Simulation summary

## LiCd2FeTe4 (Pm)
r2SCAN+rVV10 results
density: 5.27 g/cm³
energy above competing phases: 87 meV/atom
cohesive energy: 2.83 eV/atom